Calculations on n-type conduction in post-perovskite SnCaO₃ with r²SCAN + spin-orbit coupling yield a 600 K Seebeck coefficient when doped to 1e+18 carriers per cubic centimeter of -451 μV K⁻¹, a 600 K Seebeck coefficient when doped to 1e+19 carriers per cubic centimeter of -257 μV K⁻¹ and a 600 K Seebeck coefficient when doped to 1e+20 carriers per cubic centimeter of -96 μV K⁻¹.
With HSE06 + spin-orbit coupling, we obtain for holes in SrZnPF [P4/nmm] a 600 K Seebeck coefficient when doped to 1e+18 carriers per cubic centimeter of 686 μV K⁻¹, a 600 K Seebeck coefficient when doped to 1e+19 carriers per cubic centimeter of 488 μV K⁻¹, a 600 K Seebeck coefficient when doped to 1e+20 carriers per cubic centimeter of 290 μV K⁻¹ and a 600 K Seebeck coefficient when doped to 1e+21 carriers per cubic centimeter of 95 μV K⁻¹.
With HSE06 + spin-orbit coupling, we obtain for electrons in SrLaAuS3 [Cmcm] a 600 K Seebeck coefficient when doped to 1e+18 carriers per cubic centimeter of -528 μV K⁻¹, a 600 K Seebeck coefficient when doped to 1e+19 carriers per cubic centimeter of -339 μV K⁻¹, a 600 K Seebeck coefficient when doped to 1e+20 carriers per cubic centimeter of -186 μV K⁻¹ and a 600 K Seebeck coefficient when doped to 1e+21 carriers per cubic centimeter of -73 μV K⁻¹.
Calculations on holes in GaAl2N3 [Cm] with HSE06 + spin-orbit coupling yield a 600 K Seebeck coefficient when doped to 1e+18 carriers per cubic centimeter of 748 μV K⁻¹, a 600 K Seebeck coefficient when doped to 1e+19 carriers per cubic centimeter of 550 μV K⁻¹, a 600 K Seebeck coefficient when doped to 1e+20 carriers per cubic centimeter of 353 μV K⁻¹ and a 600 K Seebeck coefficient when doped to 1e+21 carriers per cubic centimeter of 170 μV K⁻¹.
With r²SCAN + spin-orbit coupling, we obtain for electrons in Cd2SiO4 [Fddd] a 600 K Seebeck coefficient when doped to 1e+18 carriers per cubic centimeter of -436 μV K⁻¹, a 600 K Seebeck coefficient when doped to 1e+19 carriers per cubic centimeter of -243 μV K⁻¹ and a 600 K Seebeck coefficient when doped to 1e+20 carriers per cubic centimeter of -87 μV K⁻¹.
Calculations on holes in Na2Au [I4/mcm] with r²SCAN + spin-orbit coupling (remark: The undoped crystal's own electrons and holes change the coefficient by 10 μV/K or more up to 10²¹ per cm³ at 300 K, up to 10²¹ at 600 K and up to 10²¹ at 900 K, and the second set's often at heavier doping and lower temperature too. Those values, of which some even have their sign reversed, hang on the overlap, and on giving electrons and holes the same relaxation time. r2SCAN can close a real gap) yield a 600 K Seebeck coefficient when doped to 1e+18 carriers per cubic centimeter of -4 μV K⁻¹, a 600 K Seebeck coefficient when doped to 1e+19 carriers per cubic centimeter of -4 μV K⁻¹, a 600 K Seebeck coefficient when doped to 1e+20 carriers per cubic centimeter of -4 μV K⁻¹ and a 600 K Seebeck coefficient when doped to 1e+21 carriers per cubic centimeter of -4 μV K⁻¹.
Calculations on holes in Li4MoO5 [P-1] with r²SCAN + spin-orbit coupling yield a 600 K Seebeck coefficient when doped to 1e+18 carriers per cubic centimeter of 806 μV K⁻¹, a 600 K Seebeck coefficient when doped to 1e+19 carriers per cubic centimeter of 607 μV K⁻¹, a 600 K Seebeck coefficient when doped to 1e+20 carriers per cubic centimeter of 409 μV K⁻¹ and a 600 K Seebeck coefficient when doped to 1e+21 carriers per cubic centimeter of 211 μV K⁻¹.
Calculations on p-type carriers in monoclinic ZnK₂Br₄ [P2₁/m] with r²SCAN + spin-orbit coupling yield a 600 K Seebeck coefficient when doped to 1e+18 carriers per cubic centimeter of 690 μV K⁻¹, a 600 K Seebeck coefficient when doped to 1e+19 carriers per cubic centimeter of 492 μV K⁻¹, a 600 K Seebeck coefficient when doped to 1e+20 carriers per cubic centimeter of 297 μV K⁻¹ and a 600 K Seebeck coefficient when doped to 1e+21 carriers per cubic centimeter of 120 μV K⁻¹.
Calculations on n-type conduction in tetragonal Hg₄MgTe₅ [I4̄m2] with r²SCAN + spin-orbit coupling (remark: The undoped crystal's own electrons and holes change the coefficient by 10 μV/K or more up to 10¹⁸ per cm³ at 300 K, up to 10¹⁸ at 600 K and up to 10¹⁹ at 900 K, and the second set's often at heavier doping and lower temperature too. Those values hang on the gap, and on giving electrons and holes the same relaxation time. r2SCAN usually makes a gap too narrow. HSE06 gives these bands a gap of 0.22 eV) yield a 600 K Seebeck coefficient when doped to 1e+18 carriers per cubic centimeter of -81 μV K⁻¹ and a 600 K Seebeck coefficient when doped to 1e+19 carriers per cubic centimeter of -81 μV K⁻¹.
With r²SCAN + spin-orbit coupling, we obtain for p-type carriers in trigonal Ga₂Mg₂Se₅ [P3̄m1] (remark: The undoped crystal's own electrons and holes change the coefficient by 10 μV/K or more up to 10¹⁸ per cm³ at 900 K, and the second set's often at heavier doping and lower temperature too. Those values hang on the gap, and on giving electrons and holes the same relaxation time. r2SCAN usually makes a gap too narrow. HSE06 gives these bands a gap of 1.24 eV) a 600 K Seebeck coefficient when doped to 1e+18 carriers per cubic centimeter of 588 μV K⁻¹, a 600 K Seebeck coefficient when doped to 1e+19 carriers per cubic centimeter of 393 μV K⁻¹, a 600 K Seebeck coefficient when doped to 1e+20 carriers per cubic centimeter of 216 μV K⁻¹ and a 600 K Seebeck coefficient when doped to 1e+21 carriers per cubic centimeter of 109 μV K⁻¹.
With r²SCAN + spin-orbit coupling, we obtain for p-type carriers in tetragonal AcOCl [P4/nmm] a 600 K Seebeck coefficient when doped to 1e+18 carriers per cubic centimeter of 847 μV K⁻¹, a 600 K Seebeck coefficient when doped to 1e+19 carriers per cubic centimeter of 648 μV K⁻¹, a 600 K Seebeck coefficient when doped to 1e+20 carriers per cubic centimeter of 450 μV K⁻¹ and a 600 K Seebeck coefficient when doped to 1e+21 carriers per cubic centimeter of 250 μV K⁻¹.
Calculations on n-type conduction in monoclinic Ge₂Se₃S [Cm] with HSE06 + spin-orbit coupling yield a 600 K Seebeck coefficient when doped to 1e+18 carriers per cubic centimeter of -498 μV K⁻¹, a 600 K Seebeck coefficient when doped to 1e+19 carriers per cubic centimeter of -302 μV K⁻¹ and a 600 K Seebeck coefficient when doped to 1e+20 carriers per cubic centimeter of -129 μV K⁻¹.
With HSE06 + spin-orbit coupling, we obtain for p-type carriers in FeSi-type AlPt a 600 K Seebeck coefficient when doped to 1e+18 carriers per cubic centimeter of 30 μV K⁻¹, a 600 K Seebeck coefficient when doped to 1e+19 carriers per cubic centimeter of 30 μV K⁻¹, a 600 K Seebeck coefficient when doped to 1e+20 carriers per cubic centimeter of 32 μV K⁻¹ and a 600 K Seebeck coefficient when doped to 1e+21 carriers per cubic centimeter of 41 μV K⁻¹.
With r²SCAN + spin-orbit coupling, we obtain for n-type conduction in rhombohedral AlCdAsSe [R3m] a 600 K Seebeck coefficient when doped to 1e+18 carriers per cubic centimeter of -318 μV K⁻¹, a 600 K Seebeck coefficient when doped to 1e+19 carriers per cubic centimeter of -142 μV K⁻¹ and a 600 K Seebeck coefficient when doped to 1e+20 carriers per cubic centimeter of -46 μV K⁻¹.
Calculations on p-type carriers in tetragonal Pd₃NiS₄ [P4₂/m] with r²SCAN + spin-orbit coupling (remark: The undoped crystal's own electrons and holes change the coefficient by 10 μV/K or more up to 10¹⁸ per cm³ at 300 K, up to 10²⁰ at 600 K and up to 10²¹ at 900 K, and the second set's often at heavier doping and lower temperature too. Those values, of which some even have their sign reversed, hang on the gap, and on giving electrons and holes the same relaxation time. r2SCAN usually makes a gap too narrow. HSE06 gives these bands a gap of 1.06 eV) yield a 600 K Seebeck coefficient when doped to 1e+18 carriers per cubic centimeter of -207 μV K⁻¹, a 600 K Seebeck coefficient when doped to 1e+19 carriers per cubic centimeter of -146 μV K⁻¹, a 600 K Seebeck coefficient when doped to 1e+20 carriers per cubic centimeter of 278 μV K⁻¹ and a 600 K Seebeck coefficient when doped to 1e+21 carriers per cubic centimeter of 184 μV K⁻¹.
With r²SCAN + spin-orbit coupling, we obtain for p-type carriers in monoclinic Ge₄SiS₆ [Cc] a 600 K Seebeck coefficient when doped to 1e+18 carriers per cubic centimeter of 672 μV K⁻¹, a 600 K Seebeck coefficient when doped to 1e+19 carriers per cubic centimeter of 474 μV K⁻¹, a 600 K Seebeck coefficient when doped to 1e+20 carriers per cubic centimeter of 278 μV K⁻¹ and a 600 K Seebeck coefficient when doped to 1e+21 carriers per cubic centimeter of 96 μV K⁻¹.